Calculated properties

L12 ScPd3 by TASK (remark: not checked against measurements) → total Fermi surface area, summed over both spins 22.9 Å⁻², ⟨vF⟩ 6.84 ×10⁵ m/s, N(EF) 0.481 states/(eV atom)
LaNi2Si (R-3m, No. 166) by r²SCAN+SOC (remark: not checked against measurements) → total Fermi surface area, summed over both spins 25.9 Å⁻², ⟨vF⟩ 5.89 ×10⁵ m/s, N(EF) 0.546 states/(eV atom)
B19 MoIr by TASK (remark: not checked against measurements) → total Fermi surface area, summed over both spins 45.1 Å⁻², ⟨vF⟩ 7.21 ×10⁵ m/s, N(EF) 0.617 states/(eV atom)
Hf2Pd2In (P4/mbm, No. 127) by TASK (remark: not checked against measurements; the lattice has imaginary phonons at 295 K in one or more functionals) → total Fermi surface area, summed over both spins 18.4 Å⁻², ⟨vF⟩ 5.81 ×10⁵ m/s, N(EF) 0.432 states/(eV atom)